First-principles data

monoclinic GaScYN3 (No. 6) was studied in DFT-r2SCAN, where its enthalpy of formation equals -1.4 eV atom⁻¹.
rhombohedral AlGa2LuS6 (No. 146) was studied in WC (remark: doubtful: it includes the strain energy of another functional's geometry), where its enthalpy of formation equals -1.1 eV atom⁻¹.
Within SCAN, Ga3Te2S (P-3m1) (P3m1 order with 17% unlike pairs) (remark: doubtful: it includes the strain energy of another functional's geometry) is found to have an enthalpy of formation of -0.2 eV atom⁻¹.
tetragonal In8Cu2AuAg (No. 89) was studied in PET-OMat-S (machine-learned potential), where its enthalpy of formation equals 0.0 eV atom⁻¹.
monoclinic Ni4Si3Ge (No. 6) was studied in PET-OMat-S (machine-learned potential), where its enthalpy of formation equals -0.4 eV atom⁻¹.
Within DFT-PBEsol, orthorhombic Sn2CuAu (No. 44) (remark: doubtful: it includes the strain energy of another functional's geometry) is found to have an enthalpy of formation of -0.1 eV atom⁻¹.
Within DFT-PBE, monoclinic ZrHf2GeO8 (No. 3) is found to have an enthalpy of formation of -3.0 eV atom⁻¹.
Within DFT-r2SCAN, SrAg2O2 (I41/amd) is found to have an enthalpy of formation of -1.3 eV atom⁻¹.
Within DFT-PBEsol, orthorhombic CoPtSi2 (No. 26) is found to have an enthalpy of formation of -0.7 eV atom⁻¹.
monoclinic B2NAs (No. 12) was studied in DFT (LDA) (remark: doubtful: it includes the strain energy of another functional's geometry), where its enthalpy of formation equals -0.2 eV atom⁻¹.
Within revPBE, cubic MoRe3O12 (No. 229) (remark: doubtful: it includes the strain energy of another functional's geometry) is found to have an enthalpy of formation of -1.6 eV atom⁻¹.
Within DFT-PBEsol, rhombohedral Zr3Hf2O10 (No. 166) is found to have an enthalpy of formation of -3.6 eV atom⁻¹.
tetragonal Ni4MnB2Si (No. 140) was studied in DFT-PBE, where its enthalpy of formation equals -0.3 eV atom⁻¹.
trigonal LiKS2 (No. 156) was studied in DFT-PBE, where its enthalpy of formation equals -0.8 eV atom⁻¹.
Within PET-OMAD-S (machine-learned potential), LiPdAl2 (Fm-3m) is found to have an enthalpy of formation of -0.6 eV atom⁻¹.
Ba7FePt2O12 (R32) was studied in PBE+U, where its enthalpy of formation equals -2.4 eV atom⁻¹.
Within WC, tetragonal MoHg2O4 (No. 139) (remark: doubtful: it includes the strain energy of another functional's geometry) is found to have an enthalpy of formation of -1.1 eV atom⁻¹.
Within DFT (LDA), monoclinic Al3In2Sc3N8 (No. 12) (C2/m ordering, 67% unlike pairs) (remark: doubtful: it includes the strain energy of another functional's geometry) is found to have an enthalpy of formation of -1.4 eV atom⁻¹.
A nanosheet of SnBi2CdS6 was studied in optB88-vdW, where its enthalpy of formation equals -0.3 eV atom⁻¹.
Within MACE-MPA-0 (machine-learned potential), rhombohedral Ta3Sb2 (No. 166) is found to have an enthalpy of formation of 0.0 eV atom⁻¹.
hexagonal SnSiC2 (No. 186) was studied in DFT-PBE, where its enthalpy of formation equals 0.4 eV atom⁻¹.
Within DFT-PBEsol, tetragonal GeCuPF (No. 123) is found to have an enthalpy of formation of -0.5 eV atom⁻¹.
macedonite (TiPbO3) was studied in WC (remark: doubtful: it includes the strain energy of another functional's geometry), where its enthalpy of formation equals -2.4 eV atom⁻¹. In the lab, TiPbO3 (P4mm) shows a formation enthalpy of -1198.7 kJ/mol (macedonite, 298.15 K).
hexagonal BiBaLi (No. 189) was studied in PBE+D3(BJ), where its enthalpy of formation equals -0.8 eV atom⁻¹.
orthorhombic Sn5CdS6 (No. 35) was studied in DFT (LDA), where its enthalpy of formation equals -0.3 eV atom⁻¹.
Within DFT (LDA), trigonal WFeS3Se (No. 156) (remark: doubtful: it includes the strain energy of another functional's geometry) is found to have an enthalpy of formation of -0.5 eV atom⁻¹.
tetragonal Bi2PrO4I (No. 123) was studied in DFT-PBEsol, where its enthalpy of formation equals -1.9 eV atom⁻¹.
GaVO4 (Cmmm) was studied in DFT-PBE, where its enthalpy of formation equals -2.0 eV atom⁻¹.
monoclinic Pt4GeSi3 (No. 6) was studied in DFT-PBE, where its enthalpy of formation equals -0.6 eV atom⁻¹.
Within DFT-PBE, orthorhombic Al2In2Ca (No. 44) is found to have an enthalpy of formation of -0.1 eV atom⁻¹.
Within DFT (LDA), AsSbSeTe2 (P21/m) is found to have an enthalpy of formation of -0.1 eV atom⁻¹.
trigonal MoTiN2 (No. 164) was studied in revPBE, where its enthalpy of formation equals -1.0 eV atom⁻¹.